Computed values

PtVTe₅ in Cmcm, #63 (without spin polarization) was studied in r²SCAN+rVV10, where its theoretical E_g equals 0.0 eV.
Li₃GaSiO₅ in Pna2₁, #33 was studied in HSE06, where its theoretical E_g equals 5.7 eV.
Within a learned potential, on slabs that it relaxed and DFT didn't, Ga₂Si₂O₇ in C2/c, #15 is found to have an area-weighted surface energy of the Wulff shape (MLIP-relaxed slabs, no DFT relaxation) of 1.09 J/m2, a percentage area of the dominant form in the equilibrium habit, from slabs optimised with a machine-learned interatomic potential and not DFT of 61 %, an equilibrium morphology flatness from MLFF-optimised slabs without DFT re-optimisation of 1.36, a Wulff shape elongation (MLIP-relaxed slabs, no DFT relaxation) of 1.19 and an ECS sphericity from MLFF-relaxed slabs without DFT relaxation of 0.844.
Within r2SCAN, TaWN in P4/nmm, #129 is found to have a bulk modulus K of 340 GPa.
CdMn2O4 in I41/amd was studied in r2SCAN, where its net spin moment equals 0.0 μ_B/atom.
Within r2SCAN, Er₂OsAl₄Si₂ in I4/mmm, #139 is found to have a formation enthalpy of -0.6 eV per atom.
Within r²SCAN+rVV10, Hg₇Cd₈TcTe₈S₈ in P1, #1 is found to have a formation enthalpy of -0.3 eV per atom.
Within r²SCAN+U, Lu24Cu23GeO72 in P-1 is found to have a volume per atom of 11 Å3/atom.
A (101)-oriented surface of Ni₅(PO₄)₄ in P1̄, #2 was studied in r2SCAN, where its surface energy σ equals 0.8 J/m2.
HgIn4As4Se in R3m was studied in r²SCAN+rVV10, where its G equals 25 GPa and its Young's modulus E equals 66 GPa.
Within r²SCAN, against HSE06's band edges, hydrogen at an interstitial site in Ca₃Ta₂O₈ in I4₁/a, #88 is found to have a donor energy level below the bottom of the conduction band of 1.71 eV, a distance of the deepest charge transition level from the closer band edge of 1.71 eV, an acceptor ionisation energy (E_A − E_V) of 4.12 eV and a formation energy of H_i⁺ at the VBM relative to H₂ gas of -2.51 eV.
La₃ZrO in Pm3̄m, #221 was studied in PBEsol, where its theoretical E_g equals 0.0 eV.
Within the study of doping limits (r²SCAN+rVV10, against HSE06's band edges), Ag₂In₂GeSe₆ in Cc, #9 is found to have an n-type Fermi-level limit below E_C of -0.01 eV and a p-type doping limit above the VBM of 0.34 eV.
MnRuP in P6̄2m, #189 was studied in r2SCAN, where its energy gain of noncollinear order over the lowest collinear state equals 3.3 meV per magnetic atom, its stabilisation energy of non-collinear magnetic order at fixed crystal structure equals 0.0 meV per magnetic atom, its energy gain of noncoplanar order over the lowest coplanar or collinear state equals 0.0 meV per magnetic atom, its stabilization energy of the most stable spin configuration found, collinear or not, relative to the trial's own configuration equals 3.3 meV per magnetic atom and its stabilization energy of the lowest collinear or noncollinear state relative to the ferromagnet equals 3 meV per magnetic atom.
InAl₂N₃ in P6₃mc, #186 was studied in r²SCAN+rVV10, where its G equals 92 GPa and its Young's modulus E equals 236 GPa.
A (0001)-oriented surface of UCoGa in P6̄2m, #189 (slab: large) was studied in r2SCAN, where its DFT-r2SCAN adsorption energy of atomic oxygen equals -2.89 eV.
Within r²SCAN+U+rVV10, a (001)-oriented surface of orthorhombic CaTiO₃ is found to have a valence band maximum below the vacuum level of 6.4 eV.
Within r²SCAN+U, a neutral vacancy on the nickel sublattice in Ni₂Mn₃O₈ in R3̄m, #166 (at the Ni-rich extreme) is found to have an E_f of 4.6 eV.
Hydrogen at an interstitial site in GaAlSb₂ in P4̄m2, #115 was studied in the study of a defect (r²SCAN+rVV10, against HSE06's band edges), where its formation energy of the defect with the Fermi level at mid-gap, under growth conditions that favour it equals 1.79 eV.
Within r2SCAN, a neutral vacancy on the oxygen sublattice in HgCd₂O₃ in R3̄m, #166 (at the O-rich extreme) is found to have an E_f of 1.5 eV.
In the lab, Pt2Si (I4/mmm) shows a work function of 5.6 eV. A (213)-oriented surface of tetragonal Pt₂Si was studied in r2SCAN, where its vacuum work function equals 5.2 eV.
Within r2SCAN, a (101̄1)-oriented surface of ScTa₂O₆ in P321, #150 is found to have a surface energy σ of 1.3 J/m2.
Within r2SCAN, LiSbTeO₆ in P3̄1c, #163 is found to have a density of 5.32 g/cc, a signed distance to the hull of all other phases (positive above) of 0 meV atom⁻¹ and a cohesive energy per atom of 4.05 eV per atom.
Within r2SCAN, a (110)-oriented surface of Al₂SiTe in I4̄2d, #122 is found to have an electron affinity (semilocal DFT) of 3.85 eV and a semilocal IP of 5.14 eV.